Calculated properties

| Compound | System | Functional | Remark | Rh-N distance in the transition state (breaking bond) [Å] | Magnitude of the transition state's imaginary frequency (rigid slab) [cm-1] | Net Bader charge on the adsorbate in the transition state [e] | Zero-point correction to the forward barrier [eV] |
|---|---|---|---|---|---|---|---|
| reaction Rh(Me-amd)(CO)2* → Rh(CO)2* + Me-amd* on Rh(111) precovered with 15.9 Zn per nm² | 1.57 nm² cell, Me-amd: N,N'-dimethylacetamidinate | rev-vdW-DF2 | the saddle is mainly another motion than the bond's breaking | 2.20 | 52 | -0.47 | -0.01 |